PBEsol ΔSCF on r2SCAN+rVV10 geometries run on clean (111) surface of iridium, O atom (bonded to C and Ti) of intact adsorbed Ti(OMe)4, adsorbate coverage of 0.98 per nm² (remark: not checked against measurements) finished: core-level O 1s binding-energy shift (relative to O bonded to C and Ti in gaseous Ti(OMe)4, after adding the adsorbate-free surface's work function) = -0.37 eV
ωB97M-V//ωB97X-D3(BJ) run on gaseous Ir((CH3)3CNH)Cl2 (remark: strong spin-orbit coupling is left out) finished: singlet–triplet gap (E_T − E_S) = 25.5 kJ mol⁻¹
RPBE on rescaled rev-vdW-DF2 geometries run on Rh substituting for one Si atom at a depth of 4.2 Å in Si-terminated TaSi₂(101̄2) (remark: the same calculation in rev-vdW-DF2 missed its lab check on pure metals) finished: substitution energy of Rh for Si relative to bulk Rh and bulk Si = 1.07 eV
r2SCAN+rVV10 run on hydroxylated α-Al₂O₃(0001) slab carrying 15.3 bridging OH groups per square nanometre, reaction O-H* + Al(OMe)3 → O-Al(OMe)2* + MeOH (first ligand exchange), A_cell = 1.37 nm² (remark: this method missed its lab check on barriers) finished: ΔE‡ relative to the adsorbed reactants = 0.34 eV, energy of the activated complex with the isolated reactants taken as zero = -2.39 eV, transition-state energy relative to the adsorbed products = 0.28 eV
hybrid DFT (HSE06) run on oxygen interstitial (O_i) in the vicinity of the SiO₂–4H-SiC(112̄0) interface, 0.6 Å from interface 1 in a-SiO₂, bonded to 2 Si for q = +2 and to 2 Si for q = -2 (remark: one site in one model; a metastable level; the defect moves or rebonds away from this site; this method missed its lab check) finished: (+2/+1) charge transition level above the VBM of 4H-SiC = 1.22 eV, +2/+1 transition level below the CBM of 4H-SiC = 1.91 eV, (+2/+1) charge transition level above the a-SiO₂ VBM = 3.62 eV, (+2/+1) charge transition level below the CBM of amorphous SiO₂ = 3.85 eV, (+1/0) charge transition level above the VBM of 4H-SiC = 0.82 eV, +1/0 transition level below the CBM of 4H-SiC = 2.31 eV
r2SCAN with half a core hole run on a-In-Ga-O (cation ratio In:Ga = 1:2), O atom (neighbours Ga at 1.81 Å (which has 4 O), Ga at 1.83 Å (4 O), In at 2.21 Å (5 O)), quenched, defect-free, sample ID 3, 1 eV broadening applied, energy calibrant: measured ZnO peak (remark: such values missed their lab check; a learned potential made the glass) finished: oxygen K-edge photoabsorption onset (defined by σ reaching 0.25 Mb) = 532.93 eV, O K-edge XAS centroid (528–548 eV) = 539.06 eV, energy position of peak 1 of 3 in the O K-edge X-ray absorption near-edge structure = 535.5 eV, position of the 2nd of 3 oxygen K-edge absorption peaks = 539.4 eV, energy of the 3rd of 3 absorption maxima at the oxygen K edge = 547.2 eV
DD-r2SCAN run on zinc-blende GaAs, silicon replacing arsenic next to the hydrogen interstitial, lowest-energy structure taken separately for each charge finished: defect relaxation volume for q = 0 = 9.0 Å3, dE_f/dε for biaxial strain in the (001) plane, tension positive, q = 0 = -48 meV/%, dE_f/dε for uniaxial stress ∥ [110] (ε > 0 in tension, q = 0, min. over orientations) = -34 meV/%, maximum ∂E_form/∂ε over orientations, uniaxial tension along [110] with lateral relaxation, charge state 0 = -13 meV/%
r2SCAN ΔSCF on r2SCAN+rVV10 geometries run on am-InGaZnO₄ with a surface OH concentration of 6.9 per nm², C atom (in a molecule with no bond to the surface; bonded to O and Co; one of 2 alike) of intact adsorbed CoCp(CO)2, adsorbate coverage of 0.86 per nm² (remark: its lab check passed, but had no case like this; one small patch, and a learned potential made the glass; the surface is metastable, as it has a lower form; less sure, as electrons probably drifted into a level that the hole pulls down) finished: C 1s core-level binding energy (CLBE, from the surface's pre-adsorption vacuum level, aligned to one measured peak) = 292.47 eV
r2SCAN+rVV10 run on free-standing (100) slab of nonpolar orthorhombic (Pbcn) HfO₂ with 6 cation layers, indexing cell 4.9 Å × 5.7 Å × 5.2 Å, O-to-NH substitution density of 1 per 30 Å² per side (remark: not checked against measurements; it may have no barrier to the lower form; only metastable) finished: specific surface energy (mean of both faces, relative to the crystal and free NH3 and H2O at 0 K) = 3.05 J/m2, energy with respect to the bulk monoclinic (P21/c) phase and isolated NH₃ and H₂O molecules at 0 K = 1064.3 meV per cation, reaction energy relative to the bare film per O replaced by NH, with NH₃ consumed and H₂O released (negative if favorable) = 1.312 eV, energy relative to the most stable structure found for this film = 40 meV per cation
DFT (r2SCAN) run on amorphous oxide with a metal composition of In:Ga:Zn = 2:1:1, In atom (neighbours O at 2.16, 2.18, 2.22, 2.24 and 2.37 Å; H at 1.77 Å; nearest metal Ga at 2.89 Å; 1.77 Å from the defect) at interstitial H (charge -1; as H on metal; nearest metals In at 1.8 Å, In at 2.7 Å, Zn at 2.8 Å, Zn at 2.9 Å and Zn at 3.5 Å) (remark: not checked against measurements; a learned potential made the glass; usually not the lowest form at this charge; without the cell's charged background, about 0.2 eV higher per unit of positive charge; with the core hole its sign may differ) finished: initial-state In 1s core-level binding energy shift relative to the In average in the defect-free film = -0.03 eV, initial-state indium 1s core-electron binding energy minus that of the same atom without the defect = -0.12 eV
r2SCAN on HSE06 geometries run on HfZrO₄ in #7, titanium replacing hafnium next to the hydrogen interstitial, polar orthorhombic phase, alternating Hf/Zr (001) layers, charge state 0, S = 1/2, approximately C1 symmetry finished: net spin magnetization summed over all H sites = 0.01 electrons, net spin magnetization summed over all Hf sites = 0.01 electrons, net spin magnetization summed over all O sites = 0.07 electrons, net spin magnetization summed over all Ti sites = 0.88 electrons, net spin magnetization summed over all Zr sites = 0.03 electrons
rev-vdW-DF2//r2SCAN+rVV10 run on bare silicon (111) surface, 2×2 adatom–rest-atom reconstruction, etch step ClF3(g) → ClF2 (on 1 Si) + F (on 1 Si) (ClF3 breaking its Cl-F bond), 1.54 nm² slab cell (remark: not checked against measurements) finished: ΔE_rxn (separated reactants → product) = -6.41 eV
hybrid DFT (HSE06) run on rock-salt PbSe in Fm-3m, Cd on Pb's site, with the pure elements as reservoirs (remark: not checked against measurements) finished: E_form (E_F at midgap) = 0.10 eV, stable charge state q at midgap E_F = 0.00 e, formation energy at the VBM for charge state 0 = 0.10 eV
r2SCAN-D4/SMD//B3LYP-D4 run on aqueous cleavage of the Si-H bond of Si-H on the dimer of a nine-atom cage cut from Si(100) and capped with H (a cluster model of silicon) by NH2O⁻, 1 M etchant plus 3 more explicit water molecules, associative channel, second alternative to the lowest channel identified (remark: this method missed its lab check; rough, as a constrained structure stands in for a saddle) finished: Δ‡G at 25 °C (greatest increase from the reactants or any preceding local minimum) = 77.0 kJ mol⁻¹
PBE0-D3(BJ)/SMD//B3LYP-D4 run on the aqueous cleavage of the Ge-N bond of GeF3-NH2 (a cluster model of the oxidised surface of a nitride of Ge) by acid hydrolysis with H3O⁺, 3 further explicit waters, etchant at 1 mol/L, associative path (remark: this method missed its lab check) finished: Gibbs energy of the fourth transition state relative to the separated reactants, Ge-N breaks and 2 H transfers, 25 °C = 39.4 kJ mol⁻¹, Gibbs free energy of the product complex relative to the separated reactants at 25 °C = -54.4 kJ mol⁻¹
HSE06 on r2SCAN+rVV10 geometries run on P21/c HfO₂ with 12.5% of the cations replaced by Al, charge-balanced by O vacancies at 3.12% site concentration, on a (111) polar-phase template at -2% epitaxial strain, in its own energetically favored orientation, one Hf₂₈Al₄O₆₂ quasirandom configuration (remark: not checked against measurements; a more distorted form of the stress-free polar phase is lower) finished: energy above the polar Pca2_1 film = -85.1 meV per formula unit